Q: What does optB86b-vdW on r²SCAN geometries give for Sb diffusion via vacancies in Cu (copper) (Fm-3m) (on the Cu sublattice, in a pair with one Cu vacancy) (remark: the same calculation in r2SCAN missed its lab check on differences between solutes)?
A: The Q with thermal equilibrium vacancies is 1.55 eV and the Q at fixed vacancy concentration is 0.41 eV.

Task: estimate the r²SCAN result for C on P's site next to P on In's site in zinc-blende InP (F-43m) (charge -1, C3v symmetry, local vibrational mode: the highest of 6, mainly a stretch of P-C).
Answer: harm. freq. 762 cm^-1, ω_harm (64-site cell, 1 k-point) 794 cm^-1 and harmonic vibrational wavenumber after ¹²C → ¹³C isotopic substitution of the defect's C 738 cm^-1

Task: estimate the RPBE on rescaled r²SCAN geometries result for the Ti-B pair (Ti on Mo's site and interstitial B) in Mo (Im-3m) (108-site supercell) (remark: not checked against measurements; the interaction reaches far, so further shells and periodic images may matter; only an order of magnitude, with no vibrational entropy).
Answer: log10 of the equilibrium association constant K = [XY]/([X][Y]) in dilute solution at 100 °C (pair and free-solute concentrations per host atom) 1.9 and log10 of the equilibrium association constant K = [XY]/([X][Y]) in dilute solution at 400 °C (pair and free-solute concentrations per host atom) 1.6

Task: estimate the HSE06 on r²SCAN+rVV10 geometries result for magnesium and tungsten co-doped Hf0.5Zr0.5O2, monoclinic P21/c polymorph, 6.25% and 6.25% of cation sites respectively (0 GPa, Hf14Zr14Mg2W2O64 quasirandom supercell, single configuration) (remark: not checked against measurements).
Answer: computed band gap (counting any defect levels) 3.9 eV

Task: estimate the r²SCAN on HSE06 geometries result for Re replacing Ga (ReGa) in beta-gallia (charge +3, spin 1/2, on the Ga site with 6 O at a mean 2.00 Å, about Cs symmetry, nucleus: O with 3 Ga at 1.94 to 2.15 Å and 1 Re at 2.02 Å, 2.02 Å from the atom with the most spin, mean of 2 alike) (remark: in a test radical the isotropic part was over 25% off the all-electron value).
Answer: ¹⁷O isotropic hyperfine coupling constant -6.14 MHz and electron–nuclear dipolar coupling constant T for ¹⁷O (A∥ = A_iso + 2T) -5.82 MHz

Task: estimate the optB88-vdW//rev-vdW-DF2 result for SiCl4* → SiCl3* + Cl* over Si-terminated CoSi2(111) in the presence of 6.3 CH2CHCH2 per nm² (A = 1.12 nm²) (remark: the same calculation in rev-vdW-DF2 missed its lab check on clean surfaces' barriers; the surface itself rearranges; the barrier may be too high, as the path starts above the reactants' lowest state; the layer rearranges into a higher form than its reference, and a lower one may exist; the search may have missed a lower arrangement of the layer; the barrier may be too low, as DFT didn't follow the whole path).
Answer: activation energy from the adsorbed reactant 2.32 eV

Task: estimate the HSE06 on r²SCAN+rVV10 geometries result for a bilayer of PtSSe (S-Pt-Se from the bottom) on ZrS2 in AbC BaC stacking (sites lettered from the bottom, anions in capitals, strained to a common lattice) (remark: not checked against measurements).
Answer: computed band gap 1.5 eV

Q: What does r²SCAN on r²SCAN+rVV10 geometries give for intact adsorbed CO2 on bare monoclinic HfO2(001) (coverage 0.95 per nm²) (remark: the surface is metastable, as it has a lower form)?
A: The adsorption-induced vacuum level shift ΔE_vac (relative to the surface without adsorbate) is 0.15 eV.

Q: What does HSE06 on r²SCAN geometries give for an In atom (bonded to 6 O; 3.70 Å from the defect) at an O vacancy holding two H (charge +2; as one H on metal and a hydroxyl; the missing O was bonded to 1 In and 3 Zn; nearest metals Zn at 1.7 Å, In at 1.9 Å, Zn at 2.2 Å, Zn at 2.7 Å and In at 3.3 Å) in amorphous In-Zn oxide (In:Zn = 1:2) (remark: such values missed their lab check, which had only other elements; a learned potential made the glass; the sign means little, as η is near 1)?
A: The ¹¹⁵In quadrupolar coupling constant C_Q is -106 MHz.

Q: What does HSE06 give for O on N's site next to Zr on Al's site in wurtzite AlN (P63mc) (in its lowest form at each charge) (remark: the spin is unsure; not checked against measurements)?
A: The formation energy change ΔE_form of the defect in charge state 0 for a -1.5% hydrostatic change in cell volume is 178 meV, the formation energy change ΔE_form of the defect in charge state 0 for a +1.5% hydrostatic change in cell volume is -174 meV, the formation energy at -2% (001) biaxial strain relative to the unstrained crystal, q = 0 is 525 meV, the formation energy at +2% (001) biaxial strain relative to the unstrained crystal, q = 0 is -510 meV, the change in defect formation energy at -1% strain under uniaxial stress along [100] for charge state 0, most favorable orientation is 50 meV and the change in defect formation energy at +1% strain under uniaxial stress along [100] for charge state 0, most favorable orientation is -112 meV.

Q: What does r²SCAN give for a vacancy of B in h-BN (P63/mmc) (net spin 1 μB at charge -2 and 0 μB at charge -3, in a metastable form at charge -3) (remark: an unsure charge correction; such values missed their lab check)?
A: The FWHM at 0 K of the luminescence from hole capture by a centre of charge -3 is 0.45 eV.

Task: estimate the r²SCAN+rVV10 result for one Pd adatom on O/TiN(111) (θ_O = 1 ML, O on the sites of the next N layer) (remark: this method missed its lab check on barriers; an idealized termination).
Answer: adatom migration barrier for hopping in the most favorable direction 0.125 eV